Calculated properties

Crystal  Symmetry  Case  Theory  Remark  Result
Mg2RhCuO6  R3  -  PET-OMat-S (machine-learned potential)  -  frequency of the lowest Γ-point optical mode (negative values denote imaginary frequencies) 170.4 1/cm
CSe2  P42/mnm  -  rVV10  -  average volume per atom 29.4 Å³ per atom
BiLi2O6Ta  R3  -  DD-RSH-CAM  -  strong-absorption edge at α = 10 × 10⁴ cm⁻¹ 4.316 eV; 589 nm reflectivity 13.76 %; index of refraction n for 589 nm light 2.179; k at 589 nm 0.000; index of refraction n for 193 nm light 1.919; k at 193 nm 0.562
C13H11Br2N2Sb  Cm  +1.6% biaxial strain in the (001) plane  HSE06  doubtful: this method may have relaxed the cell to another structure than the given one  hole effective mass mh* harmonically averaged over directions 8.975 mₑ
CoH6Rb3  Fm-3m  biaxially strained by +2.4% in the (111) plane  optB86b-vdW  -  effective mass of electrons 0.70 mₑ
Al4As3Ga2P3  P3m1  -  GAM  -  hole effective mass mh* harmonically averaged over directions 0.326 mₑ; G_Hill 46.69 GPa; Hill-averaged Young's modulus 114.5 GPa; elastic stiffness c11 138.1 GPa; elastic stiffness c12 42.65 GPa
Hg4PbSeTe4  Imm2  -  optB88-vdW  -  computed Eg (direct) 0.976 eV
W3ZrS7Te  P3m1  -  HSE06+D3(BJ)  -  computed electronic band gap 0.00 eV
Cd6Mg2Se5Te3  P3m1  -  PBEsol  doubtful: the gap is so narrow that the bands may be inverted  hole effective mass mh* harmonically averaged over directions 0.205 mₑ
Au3Ta  Pmmn  -  r2SCAN+rVV10  -  average volume per atom 17.0 Å³ per atom
BaCuLuTe3  Cmcm  -  r²SCAN  -  strong-absorption edge at α = 10 × 10⁴ cm⁻¹ 2.610 eV; 589 nm reflectivity 29.23 %; index of refraction n for 589 nm light 3.347; k at 589 nm 0.148; index of refraction n for 193 nm light 1.754; k at 193 nm 2.077
Ca4GeTe2S3  C2  -2.4% uniaxial strain along [100]  PBEsol  -  average volume per atom 25.3 Å³ per atom